the coincidence interface of Ir(111) with two sheets of graphene (13:16 coincidence cell, 13.9° rotation, graphene strained -0.5% and -0.5%) was studied in r2SCAN meta-GGA (remark: not checked against measurements; an idealized interface), where its work of cleaving inside the Ir, leaving its interfacial layer attached equals 5.18 J/m². a freestanding Hf0.5Zr0.5O2 membrane with (001) faces and 6 cation layers, derived from the polar oIII polymorph (Pca2_1) (polar axis c, Hf and Zr in alternate planes, 1×2 cell, with 2 × (OH⁻ added on the positive face and H⁺ added on the negative face), doped with 2 N for O and 1 O vacancy per 53 Å² cell, dopants in the outermost cation layer at the polarization's positive face) was studied in one-shot HSE06 on r2SCAN+rVV10 orbitals and geometries (remark: not checked against measurements; includes a lasting rearrangement of the host), where its solution energy (taking up NH3 and giving off H2O) equals 2.000 eV per N.